rhombohedral LiAgCl<sub>2</sub> in R-3m, (11-20) surface plane, 3.7 Å film by PBE0@PBE → computed VBM–CBM gap 6.13 eV
trigonal TaMo<sub>3</sub>S<sub>4</sub>Se<sub>4</sub> in P3m1, neutral vacant Se site (VSe) (site 2 of 4), 36-atom cell by optB88-vdW → DOS within ~0.4 eV of E<sub>F</sub> 0.249 states/eV per atom